DFT results

| Compound | Space group | Case | Functional | Remark | Result |
|---|---|---|---|---|---|
| Li<sub>8</sub>TiO<sub>6</sub> | P6<sub>3</sub>cm | - | PBE | doubtful: it includes the strain energy of another functional's geometry | energy of formation -2.14 eV/atom |
| cubic perovskite SrNbO<sub>3</sub> | - | - | SCAN | - | density of states within about 0.2 eV of the Fermi level 0.233 states/eV per atom |
| Ag<sub>6</sub>InSn | P4/mmm | +3% (001) biaxial strain | WC | - | density of states within about 0.2 eV of the Fermi level 0.300 states/eV per atom |
| LaYO3 | P3m1 | -0.75% uniaxial strain along [0001] | PBE | doubtful | hole mass (harmonic mean over directions) 1.179 m_e |
| ordered GaSe<sub>0.625</sub>S<sub>0.375</sub> | Cm | -1.2% (100) biaxial strain | r²SCAN+D3(BJ) | - | energy relative to the unstrained cell 2.998 meV/atom; mean in-plane stress, positive in tension -1.667 GPa |
| InGa2Bi3 | P3m1 | - | PET-OMAD-S (machine-learned potential) | - | elastic constant C44 13.44 GPa |
| AlGe2TaO6 | Fm-3m | at 2 GPa | PBE | - | calculated smallest direct gap 2.047 eV |
| RuCuAl<sub>2</sub> | Cmmm | -1.5% (100) biaxial strain | optB88-vdW | - | density of states within about 0.4 eV of the Fermi level 0.294 states/eV per atom |